Computed values

We ran r²SCAN on La7Ru3 (Pnma) and found that its avg. Bader vol. (La) is 28.7 Å^3 and its avg. Bader vol. (Ru) is 32.5 Å^3.
We ran r²SCAN+U on O4SiV2 (Fd-3m) and found that its avg. Bader vol. (V) is 9.3 Å^3, its avg. Bader vol. (Si) is 2.9 Å^3 and its avg. Bader vol. (O) is 12.1 Å^3.
When Ge3IrSc3 (Pnma) is calculated with r²SCAN, the avg. Bader vol. (Sc) is 11.7 Å^3, the avg. Bader vol. (Ir) is 25.1 Å^3 and the avg. Bader vol. (Ge) is 21.9 Å^3.
We ran r²SCAN+rVV10 on Ag4Br6Na (Amm2) and found that its avg. Bader vol. (Na) is 8.8 Å^3, its avg. Bader vol. (Ag) is 19.1 Å^3 and its avg. Bader vol. (Br) is 31.5 Å^3.
When As3C3Ti4Zr2 (C2/c) is calculated with r²SCAN, the avg. Bader vol. (Zr) is 12.4 Å^3, the avg. Bader vol. (Ti) is 9.3 Å^3, the avg. Bader vol. (C) is 14.5 Å^3 and the avg. Bader vol. (As) is 22.2 Å^3.
When Ir4La9O24Rb (I4/m) is calculated with r²SCAN, the avg. Bader vol. (Rb) is 23.1 Å^3, the avg. Bader vol. (La) is 17.9 Å^3, the avg. Bader vol. (Ir) is 11.3 Å^3 and the avg. Bader vol. (O) is 12.8 Å^3.
When AlPoSi (R-3m) is calculated with r²SCAN+rVV10, the avg. Bader vol. (Al) is 10.0 Å^3, the avg. Bader vol. (Si) is 27.4 Å^3 and the avg. Bader vol. (Po) is 48.1 Å^3.
We ran r²SCAN on La2C2O (C2/c) and found that its avg. Bader vol. (La) is 22.5 Å^3, its avg. Bader vol. (C) is 15.9 Å^3 and its avg. Bader vol. (O) is 18.6 Å^3.